bare Ru(0001), Mo atom (bonded to 4 N, and to 3 Ru of the surface) of intact adsorbed Mo(NMe2)4, coverage 0.99 per nm²
functional: PBEsol ΔSCF on r2SCAN+rVV10 geometries
remark: its lab check passed, but had no case like this; its calibration, in a metal, may not carry over; less sure for a transition metal in a compound
EB(Mo 3d5/2) (EF = 0, calibrated to one experimental line): 228.70 eV

adsorbate-free Si(001)-(2×1), reaction AsH3(g) → AsH2* + H* (dissociative adsorption) at the two atoms of one dimer (bare Ge and bare Ge), A = 2.36 nm² per surface cell
functional: rev-vdW-DF2//r2SCAN+rVV10
remark: not checked against measurements
energy change on going from the separated reactants to the product: -1.54 eV

surface reaction RhF_ad → Rh_ad + F_ad on B/Rh(111) (B precoverage 23.8 atoms nm⁻²), in-plane cell area 1.01 nm²
functional: optB88-vdW//rev-vdW-DF2
remark: the same calculation in rev-vdW-DF2 missed its lab check on clean surfaces' barriers; the surface itself rearranges; a bond is so stretched that an adsorbate may be little more than its pieces; the layer rearranges into a lower form than its reference; the layer has a lower arrangement that the search missed; the saddle has no imaginary mode on a rigid slab; counts from the reactant's rearranged layer
intrinsic activation energy of the surface step, from the adsorbed reactant: 0.18 eV

near-interface oxygen vacancy in a-HfO2/a-Al2O3, 1.9 Å into the amorphous Al2O3 from interface 1, total charge 0, reaction: the O vacancy + H2 → 2 H on its cations
functional: r2SCAN + transition-state theory with a kT/h prefactor
remark: one path at one site in one model; not checked against measurements
log10(kf/s⁻¹) with zero-point energy correction at 125 °C: 3.7
log10(kf/s⁻¹) with zero-point energy correction at 400 °C: 7.7
log10 of the ZPE-corrected reverse rate constant in s⁻¹ at 125 °C: -11.8
log10 of the ZPE-corrected reverse rate constant in s⁻¹ at 400 °C: -1.5

non-crystalline SiO2 carrying 4.1 OH per nm² of surface, Mg atom (bonded to 6 C, and to 2 O of the surface) of intact adsorbed MgCp2, θ = 0.69 nm⁻²
functional: r2SCAN on r2SCAN+rVV10 geometries
remark: one small patch, and a learned potential made the glass; the surface is metastable, as it has a lower form; partly dissociated, with a bond stretched by over 18%
ground-state QTAIM charge of Mg: 1.67 e
Bader charge of Mg with the core hole (hole charge included): 2.14 e
Bader electrons gained by the adsorbate upon core-hole creation (overestimates the charge transfer): 0.10

the gas-phase reaction Fe(iPr-fmd)2 → Fe(iPr-fmd) + iPr-fmd, iPr-fmd: N,N'-diisopropylformamidinato
functional: a collision-limit estimate on ωB97M-V//PBE0-D3(BJ)
remark: not checked against measurements; spin-contaminated; a ground state's spin is unsure
upper bound on log10(k∞/s⁻¹) at 200 °C: -26.2
upper bound on log10(k∞/s⁻¹) at 300 °C: -18.0
upper bound on log10(k∞/s⁻¹) at 400 °C: -12.2

Si monovacancy on the Pd termination of Fe2P-type Pd2Si(10-11), lowest-energy termination, no surface reconstruction
functional: DFT-r2SCAN
remark: not checked against measurements; the vibrations may not be converged with the k-points; a lower path may exist; a lower form of the defect may exist; the crystal distorts easily, so it may depend on the cell; may be far off, as the crystal is nearly unstable
ν0 across [010] from the Vineyard formula: 34 THz

polar orthorhombic (Pca21) ZrO2 with Al on 12.5% of the cation sites and F on 6.25% of the anion sites, stress-free, one quasi-random Zr28Al4O60F4 cell, lowest unconstrained path found for polarization reversal in 32 formula units
functional: DFT-PBEsol
remark: not checked against measurements; the polar phase is strongly distorted; a more distorted form of the stress-free polar phase is lower
energy barrier for polarization reversal: 29.2 meV per formula unit